Simulation summary

- monoclinic ordered PbSnSe0.5S0.5Te (space group Pm, #6): vdW-DF-cx alloy formation enthalpy from the P21/m parent compounds PbSnSTe and PbSnSeTe 2.873 meV per atom